Simulation summary

[r²SCAN on r²SCAN+rVV10 geometries] clean Cu(111), surface Cu atom (bonded to 9 Cu, and to C of the adsorbate; 0.1 Å above the adsorbate-free surface's top heavy atom; one of 3 alike) beside intact adsorbed ScCp3, coverage = 1.14/nm2 (remark: partly dissociated, with a bond stretched by over 18%): Bader charge of Cu (ground state) = 0.12 e, Bader charge of Cu (with the core hole, counting its charge) = 0.61 e, range of the initial-state Cu 2p3/2 shifts over the like atoms (highest less lowest) = 0.10 eV